According to LDA, the WMo2 (010) surface in Fmmm (11.1 Å film) has a D(E) averaged from about 0.2 eV below to about 0.2 eV above E_F of 0.799 states/eV per atom.

At the PBEsol level, a neutral Hf vacancy (V_Hf) in hafnium carbide in I4/mmm (under +0.5% of biaxial strain in the (001) plane, 32-atom cell) shows an average outward breathing displacement of the defect's nearest neighbours of 0.094 Å and a maximum change in position of a host atom of 0.097 Å.